DFT results

At the r²SCAN level, triclinic Yb2NCl3 (P-1) shows a per-atom electron population of the occupied Cl(3p) states of 5.4 and a centroid of the occupied Cl 3p PDOS (E_VBM = 0) of -5.16 eV.

At the r²SCAN level, tetragonal Ho4Si2O7S3 (I41/amd) shows a per-atom electron population of the occupied S(3p) states of 4.8 and a centroid of the occupied S 3p PDOS (E_VBM = 0) of -1.71 eV.

According to r²SCAN, rhombohedral K4Pb3O8 (R-3m) has a per-atom electron population of the occupied O(2p) states of 5.0 and a centroid of the occupied O 2p PDOS (E_VBM = 0) of -1.36 eV.

According to r²SCAN, monoclinic CaZrFe2Si2C (Cm) has a per-atom electron population of the occupied Zr(4d) states of 3.0, a zirconium 4d band centre (filled states only, Fermi level at zero) of -2.65 eV, a per-atom electron population of the occupied Fe(3d) states of 6.9, an iron 3d band centre (filled states only, Fermi level at zero) of -2.40 eV, a per-atom electron population of the occupied Si(3p) states of 3.2 and a silicon 3p band centre (filled states only, Fermi level at zero) of -3.28 eV.

At the r²SCAN level, cubic Cr3Rh (Pm-3n) shows a per-atom electron population of the occupied Cr(3d) states of 5.0, a chromium 3d band centre (filled states only, Fermi level at zero) of -2.12 eV, a per-atom electron population of the occupied Rh(4d) states of 8.3 and a rhodium 4d band centre (filled states only, Fermi level at zero) of -3.06 eV.

According to r2SCAN+rVV10, hexagonal SnTaTe2 (P-6m2) has a per-atom electron population of the occupied Te(5s) states of 1.7, a tellurium 5s band centre (filled states only, Fermi level at zero) of -11.73 eV, a per-atom electron population of the occupied Te(5p) states of 4.2 and a tellurium 5p band centre (filled states only, Fermi level at zero) of -3.37 eV.

At the r²SCAN level, orthorhombic Y2TiPt2In3 (Amm2) shows a per-atom electron population of the occupied Y(4d) states of 2.1, an yttrium 4d band centre (filled states only, Fermi level at zero) of -2.63 eV, a per-atom electron population of the occupied Ti(3d) states of 2.7, a titanium 3d band centre (filled states only, Fermi level at zero) of -2.03 eV, a per-atom electron population of the occupied Pt(5d) states of 8.9 and a platinum 5d band centre (filled states only, Fermi level at zero) of -3.75 eV.

According to r²SCAN, hexagonal Hf5AuSb3 (P63/mcm) has a per-atom electron population of the occupied Hf(5d) states of 3.3, a hafnium 5d band centre (filled states only, Fermi level at zero) of -2.43 eV, a per-atom electron population of the occupied Au(5d) states of 9.5, a gold 5d band centre (filled states only, Fermi level at zero) of -5.64 eV, a per-atom electron population of the occupied Sb(5s) states of 1.4 and an antimony 5s band centre (filled states only, Fermi level at zero) of -10.64 eV.

According to r²SCAN, tetragonal Ca2Sc4Sb3O2 (I4/mmm) has a per-atom electron population of the occupied O(2p) states of 5.0 and an oxygen 2p band centre (filled states only, Fermi level at zero) of -5.97 eV.

According to r²SCAN, orthorhombic ScFeCo2Sb2 (Pmn21) has a per-atom electron population of the occupied Sc(3d) states of 2.0, a scandium 3d band centre (filled states only, Fermi level at zero) of -1.99 eV, a per-atom electron population of the occupied Fe(3d) states of 6.6, an iron 3d band centre (filled states only, Fermi level at zero) of -3.08 eV, a per-atom electron population of the occupied Co(3d) states of 8.1 and a cobalt 3d band centre (filled states only, Fermi level at zero) of -1.58 eV.

According to r2SCAN+rVV10, Sr4SbS2 (Cmcm) has a per-atom electron population of the occupied Sb(5s) states of 1.8, a centroid of the occupied Sb 5s PDOS (E_VBM = 0) of -8.68 eV, a per-atom electron population of the occupied Sb(5p) states of 4.9, a centroid of the occupied Sb 5p PDOS (E_VBM = 0) of -1.82 eV, a per-atom electron population of the occupied S(3p) states of 5.4 and a centroid of the occupied S 3p PDOS (E_VBM = 0) of -3.81 eV.

At the r2SCAN+U level, monoclinic Co5V2O8(OH)4 (C2/m) shows a per-atom electron population of the occupied H(1s) states of 0.3 and a centroid of the occupied H 1s PDOS (E_VBM = 0) of -6.88 eV.

According to r2SCAN+rVV10, Cs3Cd2Br2Cl5 (I4/mmm) has a per-atom electron population of the occupied Cl(3p) states of 5.7 and a centroid of the occupied Cl 3p PDOS (E_VBM = 0) of -1.31 eV.

At the r²SCAN level, hexagonal La4N2BrCl (P-6m2) shows a per-atom electron population of the occupied Br(4p) states of 5.3, a bromine 4p band centre (filled states only, Fermi level at zero) of -6.22 eV, a per-atom electron population of the occupied Cl(3p) states of 5.3 and a chlorine 3p band centre (filled states only, Fermi level at zero) of -6.98 eV.

At the r²SCAN level, cubic LiVIrGa (F-43m) shows a per-atom electron population of the occupied V(3d) states of 3.9, a centroid of the occupied V 3d PDOS (E_VBM = 0) of -1.86 eV, a per-atom electron population of the occupied Ir(5d) states of 8.0, a centroid of the occupied Ir 5d PDOS (E_VBM = 0) of -3.39 eV, a per-atom electron population of the occupied Ga(4s) states of 1.2 and a centroid of the occupied Ga 4s PDOS (E_VBM = 0) of -7.36 eV.

According to r2SCAN+rVV10, monoclinic Ba4AuI2Br (P2/m) has a per-atom electron population of the occupied Br(4p) states of 5.8 and a bromine 4p band centre (filled states only, Fermi level at zero) of -6.24 eV.